{"formula": "trigonal Cu3YAsP", "sg": "P3m1", "case": "superlattice with 1/1 periodicity", "xc": "r2SCAN", "theoretical energy gap [eV]": 0.00}
{"formula": "TaPtSe4", "sg": "P-3m1", "case": "1 + 1 superlattice", "xc": "BEEF-vdW", "remark": "doubtful: it relaxed to a cell whose proportions differ from the given one's by over 8%", "theoretical energy gap [eV]": 0.00}
{"formula": "cubic GaIrFeTi", "sg": "F-43m", "xc": "vdW-DF-cx", "theoretical energy gap [eV]": 0.00}
{"formula": "orthorhombic AgTi2Zr2", "sg": "Cmmm", "case": "superlattice with 1/1 periodicity", "xc": "HSE06", "theoretical energy gap [eV]": 0.00}